Simulation summary

Crystal  Symmetry  Functional  Result  experimental value
K5TiWO2F11  Cm  r2SCAN  ρ_calc 3.14 g/cm^3; cohesive energy 4.75 eV/atom  -
Mg3(PO4)2·8H2O  C2/c  r2SCAN+rVV10  ρ_calc 2.22 g/cm^3; energy above the convex hull of competing phases -5 meV per atom; cohesive energy 4.31 eV/atom  density 2.195 g/cm³ (bobierrite)